DFT results

Compound; Symmetry; Method; Eg^dir − Eg (DD-r2SCANH) [eV]
orthorhombic SrBeC2N4; No. 62; DD-r2SCANH with spin-orbit coupling; 0.11